Sb in place of one Ti atom 1.1 Å below the Si/Ti-terminated Ti5Si3(0001) surface, Sb relaxes off the site | RPBE on rescaled rev-vdW-DF2 geometries (remark: the same calculation in rev-vdW-DF2 missed its lab check on pure metals; not fully relaxed; metastable, as a structure with a displaced host atom lies over 1 eV lower) | substitution energy (Sb taken from gaseous SbH3 minus 3/2 H2, Ti returned to solid Ti) 0.57 eV | segregation energy (from the like site 3.8 Å deep, negative if this site is favored) -1.59 eV
Zn2SnO4 (P4122) with 6.25% Mo substitution for Zn (1.5×10²¹ cm⁻³), periodic supercell, dopant charge state q = 0, site next to 6 O, undoped r2SCAN cell parameters, SOC not included | HSE06 on r2SCAN geometries (remark: not checked against measurements; one dopant per cell can't show mixed charge states) | number of free electrons per dopant 1
hydroxylated m-HfO2(-111) (2.3 terminal OH and 2.3 μ-OH per nm²), band of the bend of OH bonded to two Hf (the 2nd highest in wavenumber of 5 such; one mode per cell) at the reacting site after the step O-H* + TiCl4 → O-TiCl3* + HCl, slab model with a cell area of 1.3 nm² | rev-vdW-DF2 (remark: not checked against measurements; the product may have lower forms) | infrared intensity (per cell, field normal to the surface) 1.8 km/mol
adsorbate-free Pd (111) facet, Xe atom (bonded to Pd of the surface) of reacted XeF2 (split into Xe (on Pd) and 2 × F (on Pd)), surface coverage 0.95 nm⁻² | r2SCAN on r2SCAN+rVV10 geometries (remark: other products may be lower) | Bader charge of Xe (ground state) 0.08 e | Bader charge of Xe (with the core hole, counting its charge) 0.82 e | adsorbate's gain of Bader electrons with the core hole (which overstates the charge transfer) 0.32
loss of one H atom from adsorbed CF3C(O)CCOH to the Rh(100) surface, leaving CF3C(O)CCO* and H* | harmonic transition-state theory on r2SCAN+rVV10//rev-vdW-DF2 (remark: the same calculation in rev-vdW-DF2 missed its lab check on barriers) | log10 of the forward rate constant in s⁻¹ (200 °C) 1.7 | log10 of the forward rate constant in s⁻¹ (300 °C) 3.8 | log10 of the forward rate constant in s⁻¹ (400 °C) 5.2 | log10 of the backward rate constant in s⁻¹ (300 °C, per site at unit coverages) 2.4 | log10 of the reaction probability per collision from the gas (300 °C) 0.0
S-substituted bixbyite Y2O3(111) (0.5 O per nm² replaced by S, starting from the bare surface), in-plane supercell area: 1.94 nm2 | rev-vdW-DF2//r2SCAN+rVV10 | shift of the vacuum level from the unmodified surface (against the potential deep in the slab) 0.31 eV
hexagonal VSi2 (P6222), one He atom captured by the V monovacancy, He adjacent to 10 Si and 4 V, E_f(vacancy) included, reference states: He gas for the solute, pure V for the removed atom | PBEsol on rescaled r2SCAN geometries (remark: not checked against measurements) | solution energy (without zero-point energy) 4.50 eV | solution energy (with zero-point energy from r2SCAN) 4.62 eV
As dangling bond (backed by two Ga) with added NH2 near the interface of Al2O3 on As-terminated GaAs(001), in the GaAs, 0.7 Å away from interface 1 with Al2O3, top (001) face, arsenic termination | hybrid DFT (HSE06) (remark: one site in one model; shallow levels aren't counted; a lower structure may be missing; the passivant also bonds to other atoms; a nearby site is lower; a lower state of another sort isn't counted) | stable charge across the gap of GaAs 0.00 e
aniline adsorbed on bare WC(0001), ending in W, molecular adsorption, coverage 1.14 nm⁻² | rev-vdW-DF2 | shortest bond from adsorbate C to surface W 2.23 Å
Al/Ru-terminated RuAl(110) with F in a subsurface interstitial position, least tightly bound of 8 adsorbed F per cell (10.5 per nm²), incorporated at its most favorable site 2.15 to 4.3 Å into the slab, with the others kept on the surface | rev-vdW-DF2 (remark: metastable, as a structure with a displaced host atom lies over 1 eV lower) | vibrational frequency of F in the fixed host (lowest of three modes) 218 cm⁻¹ | vibrational frequency of F in the fixed host (middle of three modes) 298 cm⁻¹ | vibrational frequency of F in the fixed host (highest of three modes) 406 cm⁻¹
Si–H bond-breaking reaction of the model silicon cluster Si(SiH3)3-H with water in the aqueous phase, associative pathway in pure water, 4 extra explicit H2O | ωB97M-V/C-PCM//B3LYP-D4 (remark: this method missed its lab check) | Gibbs energy of the reactant complex relative to the separated reactants (25 °C) 31.7 kJ/mol | Gibbs energy of the first transition state relative to the separated reactants (Si-O forms and 2 H transfers, 25 °C) 131.8 kJ/mol | Gibbs energy of the intermediate relative to the separated reactants (adduct, 25 °C) 130.7 kJ/mol | Gibbs energy of the second transition state relative to the separated reactants (Si-H breaks and 2 H transfers, 25 °C) 141.4 kJ/mol | Gibbs energy of the product complex relative to the separated reactants (25 °C) -13.9 kJ/mol
amorphous In-Ga oxide (In:Ga = 1:1), O atom (bonded to 3 In and 1 Ga; 3.34 Å from the defect) at an O vacancy holding one H (charge +1; as H on metal; the missing O was bonded to 3 In and 1 Ga; nearest metals In at 2.0 Å, In at 2.1 Å, Ga at 2.4 Å, In at 2.6 Å and In at 3.8 Å) | DFT (r2SCAN) (remark: not checked against measurements; a learned potential made the glass; without the cell's charged background, about 0.2 eV higher per unit of positive charge; with the core hole its sign may differ) | initial-state O 1s binding-energy shift (relative to its element's mean in the defect-free film) 0.37 eV | initial-state O 1s binding-energy shift (relative to the same atom without the defect) 0.01 eV
zinc-blende GaP (F-43m), vacancy of P, net spin 1 μB at charge 0 and 0 μB at charge -1 | DFT (r2SCAN) (remark: one charge is never the lowest (negative U); one vibration describes it poorly; such barriers missed their lab check, and real ones can be far lower) | Marcus capture barrier (electron capture at charge 0) 0.09 eV | Marcus capture barrier (hole capture at charge -1) 0.02 eV
β-Si3N4(0001) with 6.0 NH2 and 6.0 NH per nm², gain peak (mostly the antisymmetric N-H stretch of weakly hydrogen-bonded NH2 bonded to Hf and Si) in the infrared difference spectrum (after less before, reacting groups only, field normal to the surface, 20 cm-1 line width) of the step N-H* + HfBr4 → N-HfBr3* + HBr, 1.5 nm² cell | r2SCAN+rVV10 (remark: such values missed their lab check in r2SCAN+rVV10; the product may have lower forms) | harmonic wavenumber 3526 cm-1
wurtzite AlN co-doped with Be (8.33% of cation sites) and Zr (8.33% of cation sites), unstressed, one Al40Be4Zr4N48 SQS, +P to −P along the lowest unconstrained path located, 48 f.u. switched | HSE06 on r2SCAN+rVV10 geometries (remark: not checked against measurements) | switching barrier 71.7 meV per formula unit
amorphous SiOCN network in which 11% of the atoms are hydrogen (simulation cell Si40O40N18C10H14), reaction Si-C + HBr → Si-Br + H-C of one molecule with one Si-C bond, at one 1.86 Å bond picked as typical, with the attacked Si bonded to 2 O, 1 N and 1 C, and the leaving C to 2 H and 2 Si at angles of 109°, 110° and 112° to the bond, at the transition state | r2SCAN+rVV10 (remark: the glass is a bond-switching model; the highest of 2 saddles; a higher saddle may lie on the way) | imaginary wavenumber with the rest of the glass held still 417 cm-1 | distance from the attacked Si to the leaving C 2.06 Å | distance from the attacked Si to the molecule's Br 3.27 Å | distance from the molecule's Br to the transferred H 1.96 Å | distance from the leaving C to the transferred H 1.28 Å